Simulation summary

- Mg5HgTe6 (space group P3m1): LDA (remark: doubtful) cell volume per atom 32 Å³/atom
- ordered Ba0.5Sr0.5SnS3 (space group No. 187): PBEsol formation energy -1.0 eV per atom